First-principles data

Crystal & Space group & System & Functional & Remark & Result \\
\hline
4H-silicon carbide & P6₃mc & O-on-C substitution next to a N-on-C substitution, on the hexagonal site of C and the hexagonal site of C, net spin 1 μB at charge +2 and 0 μB at charge +1, in a metastable form at charge +1 & r2SCAN & the pair isn't bound at some charges; such energies were too low in their lab check & Eem for electron capture at q = +2 (vertical, if radiative) 0.58 eV; E_abs for electron photoemission to the conduction band from q = +1 (vertical) 2.26 eV; vertical luminescence energy for valence-band hole capture, initial defect charge +1 0.35 eV; vertical valence-band-to-defect transition energy, initial charge +2 2.02 eV \\
polar orthorhombic (Pca21) ZrO2 with Sr on 3.12% of the cation sites, compensating vacancies on 1.56% of the O sites and uncompensated vacancies on 3.12% of the O sites & - & stress-free, one quasi-random Zr31SrO61 cell, uniform polarization reversal with the polar and spacer layers swapping roles & LDA & the same calculation in r2SCAN+rVV10 missed its lab check; real films switch at far lower fields & forward-switching intrinsic Ec, from the steepest gradient of the energy–polarization path 7.5 MV/cm; Ec (intrinsic, max. path slope, backward) 5.5 MV/cm \\